Simulation summary

1. Sc6IrAg5 (Cmmm), (010) surface, 7.1 Å film: r2SCAN+D3(BJ)+SOC calculated bandgap 0.00 eV